Simulation summary

[r2SCAN+rVV10] clean NiSi(010) surface (indexed in Pnma with b as the shortest axis), P atom (in PH2; bonded to 2 H, and to 2 Si of the surface) of reacted PH3 (split into PH2 (on Si) and H (on Si)), at a coverage of 0.89/nm² (remark: the thin slab distorts; the surface is metastable, as it has a lower form; other products may be lower): length of the P–H bond = 1.42 Å, P–Si(surf) bond length = 2.34 Å, z coordinate relative to the highest non-hydrogen atom of the slab without adsorbate = 1.6 Å
[r2SCAN+rVV10] bare InP(110), surface P atom (bonded to H and 3 In; 0.4 Å below the adsorbate-free surface's top heavy atom) beside reacted HCl (split into Cl (on In) and H (on P)), coverage 0.68 per nm² (remark: other products may be lower): length of the P–H bond = 1.41 Å, minimum P–In bond length = 2.56 Å, length of the longest phosphorus–indium bond = 2.61 Å
[r2SCAN+rVV10] clean RuAl(110) surface, P atom (bonded to 3 H, and to Ru of the surface) of intact adsorbed PH3, at a coverage of 1.00/nm² (remark: at best metastable, as a reacted form is lower): length of the P–H bond = 1.42 Å, P–Ru(surf) bond length = 2.28 Å, z coordinate relative to the highest non-hydrogen atom of the slab without adsorbate = 2.4 Å